Computed values

1. amorphous InGaZnO4 (a-InGaZnO4), O atom (neighbours Ga at 1.91 Å (which has 5 O), In at 2.16 Å (5 O), In at 2.17 Å (5 O), In at 2.22 Å (6 O)), no defects, quench #4, broadening = 1 eV, energy calibrated to expt. ZnO peak: r2SCAN with half a core hole (remark: such values missed their lab check; a learned potential made the glass) onset of the O K-edge absorption (where the cross-section reaches 0.25 Mb) 532.06 eV, centroid of the O K-edge absorption (over 528 to 548 eV) 538.81 eV, peak energy of the O K-edge absorption (1st of 4 peaks) 534.3 eV, peak energy of the O K-edge absorption (2nd of 4 peaks) 537.5 eV, peak energy of the O K-edge absorption (3rd of 4 peaks) 541.1 eV, peak energy of the O K-edge absorption (4th of 4 peaks) 546.0 eV